rev-vdW-DF2 predicts that Ge₄SSe₃ [Pm] has an atomic volume of 23 A^3/atom.
DFT-PBEsol gives Ga₃AlN₂As₂ [P3m1] a crystal density of 5.258 g/cc, an average nearest-neighbor distance ⟨dNN⟩ of 2.087 Å, a lattice parameter a of 3.544 Å, a lattice parameter c of 12.02 Å and an average nearest-neighbor distance at the 4-coordinate N site of 2.062 Å.
DFT-PBE gives Co6Zn2BN [P4/mmm] an atomic volume of 11 A^3/atom.
DFT-PBEsol predicts that tetragonal SrZrO₃ (+1.2% equibiaxial strain in (001)) has a lattice parameter a of 5.813 Å, a lattice parameter c of 8.282 Å, a crystal density of 5.384 g/cc, an average nearest-neighbor distance ⟨dNN⟩ of 2.193 Å, a minimum distance from Sr to its nearest neighbors of 2.612 Å and a largest Sr–ligand distance in the first coordination shell of 2.906 Å. Experiment gives unstrained SrZrO3 (tetragonal perovskite, I4/mcm) a density of 5.3 g/cm³ (1173 K, theoretical density). Experiment gives unstrained SrZrO3 (tetragonal, I4/mcm) a = 5.85, c = 8.295 Å (high-temperature form, above 900 C).
DFT (LDA) gives Li₂NbSe₂ [P4̄m2] (in the unit cell of Li₂CrSe₂) a DOS near EF (about ±0.2 eV) of 1.054 states/eV per atom.
revPBE gives a two-dimensional structure of ZrSnTe₄ (both in-plane lattice constants changed by +1%) an electron work function of 5.3 eV.
DFT-PBEsol predicts that WP [I4₁md] (+3% strain applied along the [100] axis) has a lattice parameter c of 10.98 Å, a crystal density of 12.35 g/cc, an average nearest-neighbor distance ⟨dNN⟩ of 2.459 Å, a minimum distance from W to its nearest neighbors of 2.457 Å, a largest W–ligand distance in the first coordination shell of 2.470 Å and an avg. transverse strain εT of -1.002 %. Experiment gives unstrained WP (MnP type, Pnma) a density of 12.06 g/cm³ (direct density measurement).
PET-OMAD-S (machine-learned potential) gives GeSiO4 [P63] (-1.5% uniaxial strain along [0001]) an atomic volume of 17 A^3/atom.